{"formula": "ordered Zr0.8Ti0.2In", "sg": "P4/mmm, #123", "case": "point defect v_Ti^{×}, 40-site supercell", "xc": "PBEsol", "density of electronic states g(E) within roughly 0.4 eV on either side of the Fermi level [states/eV per atom]": 0.681}
{"formula": "RuFeIr6", "sg": "P4/mmm", "case": "Os substituting for Ru, 1 in 4", "xc": "r2SCAN", "density of electronic states g(E) within roughly 0.4 eV on either side of the Fermi level [states/eV per atom]": 0.810, "total magnetic moment per cell [Bohr magnetons]": 0.000, "maximum atom-resolved spin moment [Bohr magnetons]": 3.351}
{"formula": "Sr2MgIn7", "sg": "P-4m2, #115", "xc": "HSE06", "density of electronic states g(E) within roughly 0.4 eV on either side of the Fermi level [states/eV per atom]": 0.244}
{"formula": "Hf4SiP", "sg": "P4/mcc, #124", "xc": "optB86b-vdW", "density of electronic states g(E) within roughly 0.4 eV on either side of the Fermi level [states/eV per atom]": 0.402}
{"formula": "HfZr2MoN4", "sg": "P3m1, #156", "case": "point defect P_N (next to 3 Hf and 3 Mo), sublattice concentration 1/16", "xc": "r2SCAN+SOC", "density of electronic states g(E) within roughly 0.4 eV on either side of the Fermi level [states/eV per atom]": 0.362}
{"formula": "CoNi3Cu4", "sg": "Cmm2", "case": "neutral Cu vacancy (site 3 of 3), 32-atom cell", "xc": "BEEF-vdW", "density of electronic states g(E) within roughly 0.4 eV on either side of the Fermi level [states/eV per atom]": 1.092, "spin polarization around the Fermi energy [%]": -56.53, "total magnetic moment per cell [Bohr magnetons]": 11.19, "maximum atom-resolved spin moment [Bohr magnetons]": 1.685}
{"formula": "CaCd3Zn2N2As2", "sg": "Pm, #6", "xc": "PBEsol", "density of electronic states g(E) within roughly 0.4 eV on either side of the Fermi level [states/eV per atom]": 0.145}
{"formula": "MnFeGa12", "sg": "Amm2, #38", "xc": "LDA", "density of electronic states g(E) within roughly 0.4 eV on either side of the Fermi level [states/eV per atom]": 0.401}